CoSO4·H2O in C2/c was studied in r²SCAN+U, where its electrons per atom (filled shells, Co 3d) equals 7.2, its band centre from the valence band top (filled shells, Co 3d) equals -2.23 eV, its electrons per atom (filled shells, H 1s) equals 0.4, its band centre from the valence band top (filled shells, H 1s) equals -8.07 eV, its electrons per atom (filled shells, S 3p) equals 1.2 and its band centre from the valence band top (filled shells, S 3p) equals -6.78 eV.
Ti6Pd5Zn in Cmmm was studied in r²SCAN, where its electrons per atom (filled shells, Ti 3d) equals 2.9, its band centre from the Fermi level (filled shells, Ti 3d) equals -1.70 eV, its electrons per atom (filled shells, Pd 4d) equals 9.2, its band centre from the Fermi level (filled shells, Pd 4d) equals -3.81 eV, its electrons per atom (filled shells, Zn 3d) equals 9.9 and its band centre from the Fermi level (filled shells, Zn 3d) equals -7.33 eV.
Within r²SCAN, ScCo₄In in F4̄3m is found to have an electrons per atom (filled shells, In 5p) of 2.8 and a band centre from the Fermi level (filled shells, In 5p) of -3.51 eV.
Within r²SCAN, LaNiRh4Sn2 in R-3m is found to have an electrons per atom (filled shells, La 5d) of 2.1, a band centre from the Fermi level (filled shells, La 5d) of -2.34 eV, an electrons per atom (filled shells, La 4f) of 0.2, a band centre from the Fermi level (filled shells, La 4f) of -1.68 eV, an electrons per atom (filled shells, Ni 3d) of 8.7 and a band centre from the Fermi level (filled shells, Ni 3d) of -1.89 eV.
Within r²SCAN, In₃Ga₈Sn₃ in Immm is found to have an electrons per atom (filled shells, In 5s) of 1.4, a band centre from the Fermi level (filled shells, In 5s) of -4.08 eV, an electrons per atom (filled shells, In 5p) of 1.4, a band centre from the Fermi level (filled shells, In 5p) of -3.99 eV, an electrons per atom (filled shells, Ga 4s) of 1.2 and a band centre from the Fermi level (filled shells, Ga 4s) of -5.87 eV.
LaPt₂Ga₃ in Cmcm was studied in r²SCAN, where its electrons per atom (filled shells, La 5d) equals 2.1, its band centre from the Fermi level (filled shells, La 5d) equals -2.73 eV, its electrons per atom (filled shells, La 4f) equals 0.2, its band centre from the Fermi level (filled shells, La 4f) equals -1.89 eV, its electrons per atom (filled shells, Pt 5d) equals 8.9 and its band centre from the Fermi level (filled shells, Pt 5d) equals -4.10 eV.
Within r²SCAN, LaMnAs₂ in I4/mmm is found to have an electrons per atom (filled shells, La 5d) of 2.1, an electrons per atom (filled shells, La 4f) of 0.2, a band centre from the Fermi level (filled shells, La 4f) of -2.25 eV, an electrons per atom (filled shells, Mn 3d) of 5.6, a band centre from the Fermi level (filled shells, Mn 3d) of -3.83 eV and an electrons per atom (filled shells, As 4s) of 1.6.
LaCoSn₂Bi in P4/mmm was studied in r²SCAN+rVV10, where its electrons per atom (filled shells, Bi 6p) equals 3.4 and its band centre from the Fermi level (filled shells, Bi 6p) equals -2.27 eV.
Within r²SCAN, Ti₃Ga₂O in P4₁32 is found to have an electrons per atom (filled shells, O 2p) of 4.9 and a band centre from the Fermi level (filled shells, O 2p) of -7.09 eV.
Within r²SCAN, Y2MgIr3Si4 in P-4m2 is found to have an electrons per atom (filled shells, Y 4d) of 2.1, a band centre from the Fermi level (filled shells, Y 4d) of -2.73 eV, an electrons per atom (filled shells, Ir 5d) of 8.2, a band centre from the Fermi level (filled shells, Ir 5d) of -3.29 eV, an electrons per atom (filled shells, Si 3p) of 3.0 and a band centre from the Fermi level (filled shells, Si 3p) of -3.79 eV.
Mg₄Ir₂InSi in P6̄m2 was studied in r²SCAN, where its electrons per atom (filled shells, Ir 5d) equals 8.5, its band centre from the Fermi level (filled shells, Ir 5d) equals -2.58 eV, its electrons per atom (filled shells, In 5s) equals 1.4, its band centre from the Fermi level (filled shells, In 5s) equals -6.25 eV, its electrons per atom (filled shells, In 5p) equals 2.8 and its band centre from the Fermi level (filled shells, In 5p) equals -3.15 eV.
Within r²SCAN+rVV10, KPbLaBr₆ in P3̄1c is found to have an electrons per atom (filled shells, K 3p) of 6.0, a band centre from the valence band top (filled shells, K 3p) of -11.92 eV, an electrons per atom (filled shells, Pb 6s) of 2.0, a band centre from the valence band top (filled shells, Pb 6s) of -5.96 eV, an electrons per atom (filled shells, Pb 6p) of 1.3 and an electrons per atom (filled shells, La 5d) of 1.6.